| Compound | Space group | Case | Theory | Remark | Result |
|---|---|---|---|---|---|
| Ti2V2CN (1 0 0) | No. 12 | 10.2-Å-thick slab | PBEsol | - | average distance from each atom to its closest neighbor 1.987 Å; distance between the top and bottom atomic planes of the slab 9.549 Å; minimum interatomic distance 1.912 Å |
| FeB-type MnB | Pnma | (001) surface, 4.1 Å film | PBEsol | doubtful | average distance from each atom to its closest neighbor 1.874 Å; distance between the top and bottom atomic planes of the slab 2.945 Å; minimum interatomic distance 1.663 Å |
| GaN (11-20) | No. 166 | 6.3-Å-thick slab | PBEsol | - | average distance from each atom to its closest neighbor 1.668 Å; distance between the top and bottom atomic planes of the slab 4.658 Å; minimum interatomic distance 1.407 Å |
| yuanjiangite (AuSn) | - | (10-10) slab, 11.3-Å-thick slab | PBEsol | - | average distance from each atom to its closest neighbor 2.787 Å; distance between the top and bottom atomic planes of the slab 9.606 Å; minimum interatomic distance 2.753 Å |
| TaVN2 (11-20) | No. 187 | 5.7-Å-thick slab | PBEsol | - | average distance from each atom to its closest neighbor 1.992 Å; distance between the top and bottom atomic planes of the slab 4.219 Å; minimum interatomic distance 1.906 Å |
| Ni3Te2 (1 0 0) | No. 11 | 12.2-Å-thick slab | PBE | - | average distance from each atom to its closest neighbor 2.527 Å; distance between the top and bottom atomic planes of the slab 9.754 Å; minimum interatomic distance 2.479 Å |
| Pt2Pd3 (1 0 0) | No. 12 | 8.1-Å-thick slab | PBE | - | average distance from each atom to its closest neighbor 2.709 Å; distance between the top and bottom atomic planes of the slab 7.002 Å; minimum interatomic distance 2.691 Å |
| WTiO4 | Cmmm | (100) surface, 13.4 Å film | PBE | - | average distance from each atom to its closest neighbor 1.928 Å; distance between the top and bottom atomic planes of the slab 12.97 Å; minimum interatomic distance 1.811 Å |
| full-Heusler Co2MnGa (1 1 0) | - | 4.0-Å-thick slab | PBEsol | - | average distance from each atom to its closest neighbor 2.389 Å; distance between the top and bottom atomic planes of the slab 2.470 Å; minimum interatomic distance 2.365 Å |
| Y3Ru (0 1 0) | No. 62 | 4.5-Å-thick slab | PBEsol | - | average distance from each atom to its closest neighbor 2.697 Å; distance between the top and bottom atomic planes of the slab 3.453 Å; minimum interatomic distance 2.673 Å |
| Hg2ZnTe3 | Imm2 | (010) surface, 13.8 Å film | PBE | - | average distance from each atom to its closest neighbor 2.733 Å; distance between the top and bottom atomic planes of the slab 11.67 Å; minimum interatomic distance 2.649 Å |
| hexagonal CdS (10-10) | - | 3.6-Å-thick slab | PBEsol | - | average distance from each atom to its closest neighbor 2.436 Å; distance between the top and bottom atomic planes of the slab 1.718 Å; minimum interatomic distance 2.436 Å |
| Ba2ZrS4 (1 0 0) | No. 139 | 12.3-Å-thick slab | PBEsol | - | average distance from each atom to its closest neighbor 2.658 Å; distance between the top and bottom atomic planes of the slab 10.46 Å; minimum interatomic distance 2.389 Å |
| NiPt | - | (110) film, ~8 Å thick ({100} of the parent cubic lattice), outermost Pt replaced by Cu | PBE | - | average distance from each atom to its closest neighbor 2.508 Å; separation of the outermost nuclei along the surface normal 5.482 Å; first-neighbor distance from a substitutional site to the film's host atoms 2.539 Å |
| PtCuSn2 | - | (10-10) film, thickness of about 11 Å, with substitution of the outermost Sn by Ge | LDA | - | average distance from each atom to its closest neighbor 2.565 Å; separation of the outermost nuclei along the surface normal 8.387 Å; first-neighbor distance from a substitutional site to the film's host atoms 2.480 Å |
| α-MoB2 (11-20) | No. 191 | 7.6-Å-thick slab | r2SCAN | - | average distance from each atom to its closest neighbor 1.941 Å; distance between the top and bottom atomic planes of the slab 6.169 Å; minimum interatomic distance 1.687 Å |
| perovskite BaZrS3 | Pnma | (100) surface, 7.1 Å film | r2SCAN | - | average distance from each atom to its closest neighbor 2.568 Å; distance between the top and bottom atomic planes of the slab 6.294 Å; minimum interatomic distance 2.342 Å |
| Al5N3As2 (1 0 0) | No. 119 | 3.5-Å-thick slab | PBE | - | average distance from each atom to its closest neighbor 1.996 Å; distance between the top and bottom atomic planes of the slab 4.163 Å; minimum interatomic distance 1.818 Å |
| Hf2CN (10-10) | No. 166 | 4.6-Å-thick slab | LDA | - | average distance from each atom to its closest neighbor 2.076 Å; distance between the top and bottom atomic planes of the slab 4.617 Å; minimum interatomic distance 1.974 Å |
| SrPbF4 (11-20) | No. 166 | 8.3-Å-thick slab | PBEsol | - | average distance from each atom to its closest neighbor 2.385 Å; distance between the top and bottom atomic planes of the slab 6.102 Å; minimum interatomic distance 2.328 Å |
| ordered Zr0.5Ti0.5N (1 0 0) | No. 12 | 20.0-Å-thick slab | PBE | - | average distance from each atom to its closest neighbor 2.148 Å; distance between the top and bottom atomic planes of the slab 17.91 Å; minimum interatomic distance 1.984 Å |
| ordered W0.5Mo0.5Si2 (1 0 0) | No. 12 | 7.9-Å-thick slab | PBE | - | average distance from each atom to its closest neighbor 2.547 Å; distance between the top and bottom atomic planes of the slab 6.346 Å; minimum interatomic distance 2.537 Å |
| FeCo5 (0 0 1) | No. 10 | 18.1-Å-thick slab | PBEsol | - | average distance from each atom to its closest neighbor 2.432 Å; distance between the top and bottom atomic planes of the slab 16.06 Å; minimum interatomic distance 2.408 Å |
| V2TaAsS6 | No. 8 | sheet, 2-layer slab | PBE+D3(BJ) | - | average distance from each atom to its closest neighbor 2.264 Å; separation of the outermost nuclei along the surface normal 11.06 Å; average layer-to-layer distance 6.819 Å |
| AuInSn | C2/m | (110) surface, 10.7 Å film | PBE | - | average distance from each atom to its closest neighbor 2.801 Å; distance between the top and bottom atomic planes of the slab 9.685 Å; minimum interatomic distance 2.776 Å |
| SnPb2Se2Te (1 0 0) | No. 71 | 8.7-Å-thick slab | PBEsol | - | average distance from each atom to its closest neighbor 2.854 Å; distance between the top and bottom atomic planes of the slab 6.800 Å; minimum interatomic distance 2.762 Å |
| Ta2NbGe6 | C222 | (001) surface, 13.6 Å film | PBE | - | average distance from each atom to its closest neighbor 2.621 Å; distance between the top and bottom atomic planes of the slab 11.81 Å; minimum interatomic distance 2.574 Å |
| MgCd2Te3 (11-20) | No. 156 | 9.3-Å-thick slab | PBE | - | average distance from each atom to its closest neighbor 2.788 Å; distance between the top and bottom atomic planes of the slab 7.477 Å; minimum interatomic distance 2.761 Å |
| alpha-Bi (11-20) | - | 6.9-Å-thick slab | PBE | - | average distance from each atom to its closest neighbor 2.951 Å; distance between the top and bottom atomic planes of the slab 4.298 Å; minimum interatomic distance 2.855 Å |
| HfPt3S3Te3Se2 | - | sheet | PBEsol | - | average distance from each atom to its closest neighbor 2.487 Å; separation of the outermost nuclei along the surface normal 3.384 Å; lattice parameter a 3.700 Å; unit-cell parameter b 12.61 Å; mean separation ⟨d⟩ between selenium and its 3 closest neighbors 2.567 Å; mean separation ⟨d⟩ between tellurium and its 3 closest neighbors 2.692 Å |
| CdAg | P-6m2 | (11-20) surface, 7.5 Å film | PBEsol | - | average distance from each atom to its closest neighbor 2.833 Å; distance between the top and bottom atomic planes of the slab 6.099 Å; minimum interatomic distance 2.807 Å |
| hcp Ag | P63/mmc | (10-10) surface, 9.9 Å film | PBEsol | - | average distance from each atom to its closest neighbor 2.817 Å; distance between the top and bottom atomic planes of the slab 8.070 Å; minimum interatomic distance 2.794 Å |